| compound | symmetry | theory | second-order elastic constant C$_{44}$ [GPa] | Poisson's ratio (Hill) | polycrystalline longitudinal sound velocity [km s⁻¹] | v$_t$ (polycrystal) [km s⁻¹] | Debye temperature from elastic constants [K] |
|---|---|---|---|---|---|---|---|
| Y$_2$ScN$_3$ | P$\bar{3}$m1 | PET-MAD-S 1.6 (machine-learned potential) | 130.2 | 0.181 | 7.769 | 4.851 | 666.7 |